First-principles data

intermetallic Nb$_{4}$Co$_{3}$Ni$_{5}$ [Amm2] | DFT-r2SCAN (remark: doubtful: it includes the strain energy of another functional's geometry) | energy of mixing from NbCo2 and NbNi2 in the P63/mmc structure: 6.448 meV/atom